Simulation summary

rev-vdW-DF2 gives Ta((CH3)3CN)(N(CH3)2)3 adsorbed on Si-terminated TaSi2(10-12) a minimum bond length from adsorbed-species tantalum to surface silicon of 3.00 Å, a shortest tantalum-tantalum bond from adsorbate to surface of 3.32 Å, a minimum bond length from adsorbed-species nitrogen to surface silicon of 1.88 Å, an intra-adsorbate C–C bond length of 1.54 Å, a longest Ta-N bond length in the adsorbate of 2.31 Å and a longest C-N bond length in the adsorbate of 1.48 Å.